Computed values

formula  space group  method  enthalpy of mixing ΔH_mix from the Imm2 end members Ga3PAs2 and In3PAs2 [meV/atom]
InGa2PAs2  Imm2, #44  GFN1-xTB (tight binding)  -168.0